DFT results

When an O atom (bonded to 1 Ga and 4 Zn; 2.67 Å from the defect) at interstitial H (charge -1; as H on metal; nearest metals Zn at 1.6 Å, Zn at 1.7 Å, Ga at 2.5 Å, Zn at 2.5 Å and Ga at 3.0 Å) in amorphous InGaZnO_x (In/Ga/Zn molar ratio 2/1/3) is calculated with LAK on r2SCAN geometries (remark: such values missed their lab check; a learned potential made the glass; usually not the lowest form at this charge), the ¹⁷O quadrupolar coupling constant C_Q is -1.02 MHz. We ran HSE06 ΔSCF on r2SCAN+rVV10 geometries on an F atom (bonded to C of the surface) of reacted F2 (split into CH3F (with CH3 from the slab, with no bond to the surface) and F (on Si)) on Si(111) with a full monolayer of CH3 in on-top sites (coverage 0.87 per nm²) (remark: other products may be lower) and found that its F 1s binding energy (referenced to the vacuum level of the adsorbate-free surface, calibrated to one measured line) is 691.13 eV. When a 6-atom Re cluster on bare WC(0001), ending in W (lowest form found, unreacted with the surface) is calculated with RPBE (remark: the same calculation in r2SCAN+rVV10 missed its lab check), the Eb/n relative to isolated adatoms (positive = attractive) is 0.47 eV, the ΔE for detaching one adatom to infinite separation on the surface is 1.15 eV, the formation energy per atom with respect to bulk metal is 0.96 eV, the binding energy per atom relative to free atoms (positive = bound) is 6.08 eV, the energy required to break up into separate 4- and 2-atom clusters on the surface is 1.83 eV and the energy required to break up into separate 3- and 3-atom clusters on the surface is 2.26 eV. When Si on the Pb site in orthorhombic PbZrO3 (on the 4g site with 4 O neighbours at a mean 2.50 Å) is calculated with HSE06 hybrid DFT (remark: a lower state may be missing), the max. stable charge state q is 2 e. We ran RPBE on r2SCAN geometries on Ge on the Mo site in Mo2N (No. 141) (remark: not checked against measurements; the host's order may not be its lowest; the perfect host can distort, which makes this less sure; may not be converged with the cell's size) and found that its heat of solution of germanium (references: bulk Ge and bulk Mo) is 1.21 eV. When an O atom (of a hydroxyl; neighbours Zn at 1.94 Å (which has 4 O), In at 2.06 Å (6 O); H at 0.999 Å; 1.0 Å from the defect) at interstitial H (charge +1; as a hydroxyl; nearest metals Zn at 2.3 Å, Zn at 2.5 Å, In at 2.6 Å, In at 2.9 Å and Zn at 2.9 Å) in amorphous In-Zn oxide (In:Zn = 1:3) is calculated with LAK on r2SCAN geometries (remark: such values missed their lab check; a learned potential made the glass; includes a lasting rearrangement of the glass), the ¹⁷O quadrupolar coupling constant C_Q is -5.36 MHz and the EFG tensor asymmetry is 0.72. When Mo on the Si site in 4H-SiC (4H polytype, charge -1, spin 3/2, on the quasi-cubic site of Si, about Cs symmetry, nucleus: Mo with 4 C at 2.05 to 2.09 Å, part of the defect and with the most spin) is calculated with r2SCAN on HSE06 geometries (remark: not checked against measurements), the eQV_zz/h for ⁹⁵Mo is 6.83 MHz. When the second transition state in the aqueous oxidation of the Si-Ge bond of SiH(OH)2-GeH3 (a cluster model of SiGe) by H2O2 with F⁻ (3 further explicit waters, etchant at 1 mol/L, its parts already together, multistep oxidation; at this point: Si-Ge breaks) is calculated with ωB97M-V/SMD//B3LYP-D4, the Wiberg bond index of the Si–Ge bond to the leaving group is 0.28, the IAO atomic charge at the Si centre is 1.64 e and the IAO charge q(Ge) of the leaving atom is -0.34 e. When an ordered monolayer of the sulfonic acid C8H18O3S (R-SO3H → RSO3* + H*, R = octyl, H* on a surface anion) on bare rutile TiO2(110) (3.49 molecules per nm², 2 per cell) is calculated with optB88-vdW on rev-vdW-DF2 geometries (remark: this kind of calculation missed its lab check; sensitive to the slab's thickness; such changes were mostly too negative), the work function shift ΔΦ on coating (vacuum-level step, excluding band bending) is -0.59 eV. We ran r2SCAN+rVV10 on an individual tungsten atom adsorbed on the (111) surface of rhodium under an equibiaxial compressive strain of 1.5% (remark: this method missed its lab check on metal adatoms; the slab's magnetism may be an artefact) and found that its adatom binding energy relative to the free atom (negative = bound) is -6.211 eV. We ran HSE06 hybrid DFT on cation-deficient wurtzite ZnO with 4.17% of cation sites vacant to compensate Zr on 4.17% of cation sites (stress-free, one quasi-random Zn44Zr2O48 cell, single domain) (remark: not checked against measurements) and found that its elastic tensor component C11 is 187 GPa, its elastic tensor component C12 is 105 GPa, its elastic tensor component C13 is 90 GPa, its elastic tensor component C33 is 153 GPa and its elastic tensor component C44 is 39 GPa. When the protolytic elimination of HCl from MoO2Cl2 + HBr to form MoO2BrCl in the gas phase is calculated with transition-state theory with Eckart tunneling on PBE0-D3(BJ)//ωB97X-D3(BJ) (remark: the same calculation in ωB97M-V missed its lab check on rates), the log10 k at 100 °C (high-pressure limit, k in cm³ molecule⁻¹ s⁻¹) is -19.5, the log10 k at 200 °C (high-pressure limit, k in cm³ molecule⁻¹ s⁻¹) is -18.2, the log10 k at 300 °C (high-pressure limit, k in cm³ molecule⁻¹ s⁻¹) is -17.3 and the log10 k at 400 °C (high-pressure limit, k in cm³ molecule⁻¹ s⁻¹) is -16.7.